Simulation summary

Calculations on the reaction HfCl4 → HfCl3* + Cl* (dissociative adsorption) on clean Al(111) (in-plane supercell area 1.10 nm²) with r2SCAN+rVV10 (remark: this method missed its lab check on barriers) yield a surface reaction barrier from the adsorbed reactant, E_act of 0.38 eV, a ΔE_TS with reactants at infinite separation as reference of -0.50 eV, an energy barrier of the reverse step of 0.06 eV and an overall kinetic barrier (largest cumulative energy climb between any state and a later one) of 0.38 eV.